First-principles data

According to LDA on r²SCAN+rVV10 geometries, the 180° domain wall on (11-20) in wurtzite AlP (the armchair inversion boundary, at -3% biaxial strain across the polar axis) (remark: not checked against measurements) has a wall energy of 299 mJ/m² and a barrier for the whole wall to move one step of 282.1 mJ/m².
At the LC-ωPBE-D3(BJ)/SMD//B3LYP-D4 level, the aqueous cleavage of the Sn-O bond of Sn(OH)3-OSi(OH)3 (a cluster model of a silicate of Sn) by OH⁻ (3 further explicit waters, etchant at 1 mol/L, hydrolysis) (remark: this method missed its lab check; no saddle was found, so a constrained structure stands in for it; includes the metal's uptake of water; the metal may hold too few waters; forms with a further bridge, which can be much lower, were left out) shows a Gibbs energy of the transition state relative to the separated reactants (Sn-O breaks, 25 °C) of -55.6 kJ/mol.
At the DFT-PBEsol level, 3-atom Sb cluster on α-SiO2(101) (cristobalite) with a surface F density of 4.9 nm⁻² (lowest form found, unreacted with the surface) (remark: the same calculation in r2SCAN+rVV10 missed its lab check) shows a binding energy per atom against isolated adatoms (positive if bound) of 2.03 eV, an energy to detach one atom as an isolated adatom of 2.61 eV and a binding energy per atom against free atoms (positive if bound) of 2.06 eV.
According to r²SCAN+rVV10, wurtzite BeO with Mg on 8.33% of the cation sites (stress-free, one quasi-random Be44Mg4O48 cell) has a density of 3.042 g/cm³, an effective polar phonon frequency (perpendicular to c) of 689 cm-1 and an effective polar phonon frequency (along c) of 638 cm-1.